RbBi2 in I4_1/amd by r2SCAN+D3(BJ) => DOS within ~0.4 eV of EF 0.512 states/eV per atom
TaV4Mo in F-43m, neutral B interstitial (B_i), 24-atom cell by GGA-PBEsol => DOS within ~0.4 eV of EF 0.723 states/eV per atom
RbAgF3 in I4/mcm by LDA => DOS within ~0.4 eV of EF 0.268 states/eV per atom
CoPt3Ge2Si2 in Pm, neutral Pt antisite on the Co site (Pt_Co), 32-atom cell by GGA-PBE => DOS within ~0.4 eV of EF 0.267 states/eV per atom
W2TiMoSe8 in Pmm2 by GFN1-xTB (tight binding) (remark: doubtful: it relaxed to a cell whose proportions differ from the given one's by over 8%) => DOS within ~0.4 eV of EF 0.405 states/eV per atom, highest Gamma-point phonon wavenumber of the calculated cell 302.4 cm⁻¹, mixing energy relative to WMoSe4 and WTiSe4 in the Pmma structure 5.415 meV per atom
TiPdSi2 in P2_1/m, Sn-on-Si substitution (Sn_Si) (9-fold site), 12.5% Sn by revTPSS => DOS within ~0.4 eV of EF 0.516 states/eV per atom
VW in Cmmm, Ti substituting for V, 6.25% Ti by GGA-PBE => DOS within ~0.4 eV of EF 0.905 states/eV per atom
Ca2TiNbO6 in P4/mmm by GGA-PBEsol => DOS within ~0.4 eV of EF 0.201 states/eV per atom
Mo3Al8 in C2/m, neutral Mo monovacancy (V_Mo) (12-fold site), 33-atom cell by r2SCAN+D3(BJ)-ATM => DOS within ~0.4 eV of EF 0.209 states/eV per atom
Nb2CuAl in Pmmm, neutral Nb antisite on the Al site (Nb_Al), 32-atom cell by GGA-PBEsol => DOS within ~0.4 eV of EF 0.659 states/eV per atom
Ta in Im-3m, substitutional Hf impurity (Hf_Ta), 6.25% Hf by rSCAN => DOS within ~0.4 eV of EF 1.276 states/eV per atom
δ-Ni2Si by r²SCAN => DOS within ~0.4 eV of EF 0.399 states/eV per atom
TaRuCoAl in P4mm, Ni-on-Ru substitution (Ni_Ru), 1 in 8 by r2SCAN+rVV10 => DOS within ~0.4 eV of EF 0.605 states/eV per atom
IrPtNi2Si4 in Pm, neutral Ni monovacancy (V_Ni) (site 1 of 2), 32-atom cell by GGA-PBEsol => DOS within ~0.4 eV of EF 0.276 states/eV per atom
Ta2Nb3CN4 in P3m1 by GGA-PBE => DOS within ~0.4 eV of EF 0.291 states/eV per atom
PdCoSi4 in P4/mmm by AM05 => DOS within ~0.4 eV of EF 0.246 states/eV per atom
Sr3Ca4 in Cm by MS2 => DOS within ~0.4 eV of EF 0.976 states/eV per atom
SnCSi10 in Cm by GGA-PBE => DOS within ~0.4 eV of EF 0.097 states/eV per atom, Voigt–Reuss–Hill shear modulus 56.89 GPa, E_VRH 140.4 GPa, highest Gamma-point phonon wavenumber of the calculated cell 650.6 cm⁻¹, mixing energy relative to SnSi5 and CSi5 in the Amm2 structure 10.95 meV per atom
H-phase Ti2AlC, neutral Al monovacancy (V_Al), 32-atom cell by SCAN => DOS within ~0.4 eV of EF 0.471 states/eV per atom
Si4GeC3 in P-43m, neutral Ge vacancy, 64-atom cell by r²SCAN (remark: doubtful: the average over energy may be far from the value at the Fermi level itself, and can even change the other way) => DOS within ~0.4 eV of EF 0.043 states/eV per atom
V3Al3BiSb2 in C2 by LDA => DOS within ~0.4 eV of EF 0.611 states/eV per atom, spin polarization around the Fermi energy 7.49 %, largest atomic spin magnetic moment 0.419 μB, mixing energy relative to VAlBi and VAlSb in the P3112 structure 6.635 meV per atom
Cd5ZnP2Bi2 in Cmmm by GGA-PBEsol => DOS within ~0.4 eV of EF 0.174 states/eV per atom
AgCuIn4 in I422, Mg-on-Ag substitution (Mg_Ag), 1 in 4 by GGA-PBEsol => DOS within ~0.4 eV of EF 0.384 states/eV per atom
Mg6CuSn in Amm2 by WC => DOS within ~0.4 eV of EF 0.394 states/eV per atom
HfTa2C3 in I4/mmm by LDA => DOS within ~0.4 eV of EF 0.290 states/eV per atom
TiTaSi4 in C2/m by revPBE => DOS within ~0.4 eV of EF 0.412 states/eV per atom
Sn4As3 in R-3m, neutral As monovacancy (V_As) (site 1 of 2), 28-atom cell by GGA-PBE => DOS within ~0.4 eV of EF 0.354 states/eV per atom
V2N3 in P-3m1 by r²SCAN => DOS within ~0.4 eV of EF 0.465 states/eV per atom
ordered NiGe0.25Si0.75 in R3 by LDA => DOS within ~0.4 eV of EF 0.383 states/eV per atom
Nb2C in P-3m1, under -1% of biaxial strain in the (0001) plane by r²SCAN => DOS within ~0.4 eV of EF 0.393 states/eV per atom
Au5CuSn6 in P-3m1 by GGA-PBEsol => DOS within ~0.4 eV of EF 0.341 states/eV per atom
Ag in Fm-3m by GGA-PBE (remark: doubtful) => DOS within ~0.4 eV of EF 0.255 states/eV per atom